compound	symmetry	case	method	theoretical bandgap [eV]
cubic S2V	No. 205	spins parallel	PBEsol	0.15
La2Sn2O5Se2	I4/mmm	-	HSE06	0.77
cubic Ni3S4Sn	No. 215	-	GAM	0.00
orthorhombic Mg5Ti3	No. 47	-	AM05	0.00